When NbSi$_2$ (P6$_2$22) is calculated with r²SCAN, the mean Bader charge of Nb is 0.90 e and the mean Bader charge of Si is -0.45 e.